* a-HfO2 (6.7 OH/nm²), surface O atom (bonded to H and Hf, and to Hf of the adsorbate; accepting an H bond from O; 2.1 Å below the adsorbate-free surface's top heavy atom) beside the adsorbed product of the step O-Hf(NMe2)3* + H2O → O-Hf(NMe2)2(OH)* + HNMe2 (earlier: Hf(NMe2)4 binds at O-H and loses NMe2 as HNMe2), coverage = 0.84/nm2: PBEsol ΔSCF on r2SCAN+rVV10 geometries (remark: its lab check passed, but had no case like this; one small patch, and a learned potential made the glass; the product may have lower forms) EB(O 1s) (adsorbate-free surface E_vac = 0, calibrated to one experimental line) 536.19 eV, XPS chemical shift of O 1s from the substrate component 1.68 eV
* pristine hexagonal La2O3(0001), O atom (bonded to H and C, and to La of the surface; donating an H bond to O) of intact adsorbed MeOH, coverage = 0.83/nm2: r2SCAN+rVV10 (remark: at best metastable, as a reacted form is lower) d(O–H) 1.00 Å, d(O–C) 1.42 Å, bond length between adsorbate O and surface La 2.64 Å, r(H···O) as hydrogen-bond donor 1.66 Å, perpendicular height above the outermost heavy atom of the adsorbate-free substrate 2.0 Å
* tungsten (No. 229), ordered alloy with V substituting for 1 of 16 W atoms, uncharged W15V ordered cell, symmetry Pm-3m, pulled along [100] under uniaxial stress: DFT-r2SCAN interatomic distance for the most elongated W–W neighbor pair under 0% tensile strain 3.173 Å, interatomic distance for the most elongated W–W neighbor pair under 1% tensile strain 3.204 Å, interatomic distance for the most elongated W–W neighbor pair under 2.5% tensile strain 3.252 Å, interatomic distance for the most elongated W–W neighbor pair under 5% tensile strain 3.330 Å, interatomic distance for the most elongated W–W neighbor pair under 7.5% tensile strain 3.410 Å, interatomic distance for the most elongated W–W neighbor pair under 10% tensile strain 3.492 Å
* the second transition state in the aqueous cleavage of the Si-N bond of Si(NH2)(OH)2-NH2 (a cluster model of silicon nitride) by HF2⁻ with NH4⁺, 3 further explicit waters, etchant at 1 mol/L, its parts already together, associative path; at this point: Si-N breaks: B3LYP-D4/C-PCM Si–N distance to the leaving group 2.887 Å, imag. freq. (abs. value) 96 cm-1
* surface-hydroxylated (0001) α-Al2O3 (areal density of bridging OH = 15.3 nm⁻²), Si atom (in a molecule with no bond to the surface; bonded to 4 O) of intact adsorbed Si(OEt)4, coverage = 0.73/nm2: r2SCAN+rVV10 d_min(Si–O) 1.62 Å, longest Si–O bond length 1.63 Å, perpendicular height above the outermost heavy atom of the adsorbate-free substrate 3.4 Å
* ordered Hf0.5Zr0.5O2 (No. 7), Ti_{Hf}, M_tot = 1 μ_B at q = -1, M_tot = 2 μ_B at q = -2: DFT-r2SCAN (remark: the host also self-traps holes; such energies were too low in their lab check) vertical luminescence energy for valence-band hole capture, initial defect charge -2 3.51 eV
* MnCl2 surface with (10-14) orientation, reaction Mn* + Cl* + H(Me2amd)(g) → Mn(Me2amd)* + HCl(g) (Me2amd = N,N'-dimethylacetamidinate) at a top Mn atom (originally bonded to 5 Cl), cell area 1.58 nm²: RPBE//r2SCAN+rVV10 (remark: not checked against measurements) ΔE_rxn for the ligand-uptake step 0.95 eV
* Mo_Si near the a-SiO2/monolayer MoS2 interface, site in the amorphous SiO2 film, 3.1 Å off interface 2, CN = 4 (O): HSE06+D3(BJ) (remark: one site in one model; shallow levels aren't counted; includes a wider rearrangement of the stack) stable charge q (EF at the ML MoS2 VBM) 1 e, most stable charge state for EF at the CBM of single-layer MoS2 0.00 e
* amorphous indium gallium zinc oxide with an atomic ratio of In:Ga:Zn = 1:3:2, Zn atom (bonded to 5 O; 3.57 Å from the defect) at interstitial H (charge -1; as H on metal; nearest metals Zn at 1.6 Å, Ga at 1.9 Å, Ga at 2.7 Å, Zn at 2.7 Å and Zn at 3.6 Å): DFT-r2SCAN (remark: such values missed their lab check; a learned potential made the glass; usually not the lowest form at this charge) nuclear quadrupole coupling constant C_Q of ⁶⁷Zn -10.9 MHz, quadrupolar asymmetry parameter ηQ 0.12
* monolayer h-BN, reaction ZnEt2 → ZnEt* + Et* (dissociative adsorption), 1.35 nm² cell: r2SCAN+rVV10 (remark: charges from the smooth valence density) net Bader charge of the reacting B at the TS 2.17 e, net Bader charge of the reacting N at the TS -2.21 e, net Bader charge of the reacting Zn at the TS 0.93 e, net Bader charge of the reacting C at the TS -0.51 e
* bare RuO2(110) surface, ordered monolayer of the phosphonic acid C18H39O3P (R-PO(OH)2 → RPO3H* + H*, R = octadecyl, H* on a surface anion), 5.1 molecules per square nanometre, with 2 in the computational cell: optB88-vdW on rev-vdW-DF2 geometries (remark: not checked against measurements; r2SCAN+rVV10's magnetism here may be an artefact; noisy by about 0.05 eV) substrate work function before coating 5.75 eV
* Ga substituting for Hf near the a-HfO2/a-InGaZn4O7 interface, site in the amorphous HfO2 film, 0.4 Å off interface 2, CN = 7 (O): DFT-HSE06 (remark: one site in one model; shallow levels aren't counted) stable charge state at the VBM of amorphous InGaZn4O7 1 e, defect charge state with the Fermi level at the conduction band edge of amorphous InGaZn4O7 -1 e
* cassiterite (stannic oxide), (N_{O}–Zn_{Sn}) defect complex, minimum-energy configuration at every charge state: DD-r2SCAN (remark: not checked against measurements) (3+/2+) triple donor level above the valence band 2.01 eV, pressure coefficient of the (+3/+2) charge transition level with respect to the valence band edge -12 meV/GPa, shift per unit pressure of the (+3/+2) trap depth measured from the conduction band edge, EC − ET 66 meV/GPa
* Ta2O5 with an amorphous structure, reaction Ta-O + H2S → Ta-SH + H-O of one molecule with one Ta-O bond, for one representative 2.02 Å Ta–O bond, attacked Ta coordinated by 6 O, leaving O by 2 Ta, Ta–O–Ta angle 167°: r2SCAN+rVV10 (remark: this method missed its lab check on reaction energies; a learned potential made the glass; other bonds change too; the search is unsure in glasses with a metal; the attacked bond doesn't fully break) free energy change of the reaction at 25 °C with every gaseous species at 1 bar 1.55 eV, free energy change of the reaction at 400 °C with every gaseous species at 1 bar 2.23 eV, free energy change of the reaction at 900 °C with every gaseous species at 1 bar 3.08 eV
* gas-phase dissociative electron attachment e⁻ + Ni(Me-amd)2 → Ni(Me-amd)⁻ (rearranged) + Me-amd, Me-amd: N,N'-dimethylacetamidinato: ωB97M-V//ωB97X-D3(BJ) (remark: not checked against measurements; spin-contaminated; lacks the spin-orbit correction) thermodynamic energy threshold E_thr at 0 K 3.16 eV
* GaN(0001) with three F for every four top Ga atoms, recoil ejection of Ga from the surface, 0 K, 1.05 nm² cell, Ga kicked outward along the normal, 3 Ga-N and 2 Ga-F bonds to the surface, 1.78 Å below the topmost atom: r2SCAN+rVV10 on r2SCAN geometries (remark: not checked against measurements) single-point removal energy of neutral Ga with no geometry optimization 10.82 eV
* Mo((CH3)3CN)2(N(CH3)2)2 adsorbed on Si-terminated tetragonal MoSi2(112) precovered with 3.6 I per nm², A = 1.65 nm²: RPBE//rev-vdW-DF2 (remark: the same calculation in rev-vdW-DF2 missed its lab check on clean surfaces; it binds differently on the clean surface) E_ads − E_ads(clean surface), positive if weaker 1.33 eV
* bare Ti(0001), ordered monolayer of the amine C12H27N (R-NH2 → RNH2*, R = dodecyl), 4.49 molecules per nm², 1 per cell: rev-vdW-DF2 (remark: not checked against measurements; r2SCAN+rVV10's magnetism here may be an artefact; without spin, though the layer may be magnetic) grafting energy per molecule from the vapour onto the ungrafted surface (favourable when negative) -2.03 eV, monolayer formation energy per unit area from the uncoated surface and the gas (negative if favourable) -9.1 eV/nm²
* interfacial-region C adatom dangling bond, hollow site, 3 × Si back bonds, SiO2 on polar 4H-SiC, model 3, 0.5 Å into the amorphous SiO2 from interface 1, the Si face, (0001), of 4H-SiC against SiO2, total charge 0, reaction: C• + H2 → C-H + H: r2SCAN+rVV10 (remark: one path at one site in one model; the reactants have a lower arrangement; the same calculation in HSE06 missed its lab check) IS energy referenced to the separated reactants, neutral dangling bond and gas-phase H2 0.26 eV
* the aqueous cleavage of the Si-Ge bond of SiH2-Ge on an edge of a ten-atom cage cut from silicon and capped with H, as on a (100) face, with Si elsewhere (a cluster model of SiGe) by water, 3 further explicit waters, in pure water, an alternative to the lowest path found, associative path: r2SCAN-D4/SMD//B3LYP-D4 (remark: this method missed its lab check; rough, as a constrained structure stands in for a saddle; a structure keeps a stray imaginary mode; ωB97M-V's barriers for Ge and SiGe are far above those from measured etch rates) free energy of activation ΔG_act (25 °C, max. rise from reactants or any prior minimum) 105.5 kJ mol⁻¹
* reaction Cu(hfac)(cod)* → Cu(cyclo[CCH2CH2CHCHCH2CH2CH])(hfac)* + H* on Al-terminated θ-CuAl2(001) precovered with 13.7 H per nm², 1.83 nm² cell, cod: 1,5-cyclooctadiene, hfac: hexafluoroacetylacetonate: RPBE//rev-vdW-DF2 (remark: the barrier may be too high, as the path starts above the reactants' lowest state; the surface itself rearranges; the layer rearranges into a higher form than its reference, and a lower one may exist; may include a further rebuilding of the surface; a lower path, on which other bonds change too, may exist; it binds differently on the clean surface) change in apparent activation energy relative to the clean surface, both measured from the gas phase 1.93 eV
* diamond cubic Si (Fd-3m), Sn on Si's site next to interstitial Ni, charge +1, spin 1/2, about Cs symmetry, nucleus: Si with 4 Si at 2.34 to 2.47 Å and 1 Ni at 2.37 Å, 2.37 Å from the atom with the most spin, mean of 2 alike: PBEsol on HSE06 geometries (remark: sensitive to the k-mesh; the isotropic part lacks core polarization) isotropic HFCC of ²⁹Si 1.16 MHz, ²⁹Si anisotropic hyperfine parameter b (with A∥ = a + 2b) -2.08 MHz
* a-InGaO (In:Ga = 1:2), O atom (bonded to 1 In and 3 Ga; 2.41 Å from the defect) at interstitial H (charge -1; as H on metal; nearest metals Ga at 1.7 Å, In at 1.9 Å, Ga at 3.1 Å, Ga at 3.2 Å and In at 3.2 Å): DFT-r2SCAN (remark: such values missed their lab check; a learned potential made the glass; usually not the lowest form at this charge; includes a lasting rearrangement of the glass; the sign means little, as η is near 1) nuclear quadrupole coupling constant C_Q of ¹⁷O 3.26 MHz, quadrupolar asymmetry parameter ηQ 0.96
* Mo(110) (clean surface), surface Mo atom (bonded to 10 Mo, and to O of the adsorbate; 0.1 Å above the adsorbate-free surface's top heavy atom; one of 2 alike) beside intact adsorbed SiPh(OMe)3, coverage = 0.65/nm2: PBEsol ΔSCF on r2SCAN+rVV10 geometries (remark: its lab check passed, but had no case like this) binding energy of the Mo 3d5/2 photoemission line (zero at the Fermi level, calibrated using one measured line) 227.82 eV, XPS chemical shift of Mo 3d5/2 from the substrate component -0.07 eV